[r²SCAN] Li3TaO4 [Pmn21], (230) surface, ending in LiO (out of Li3TaO4) over Li2TaO3 (out of Li3TaO4) and Li3TaO4, from the bulk band edges: electron affinity = 0.7 eV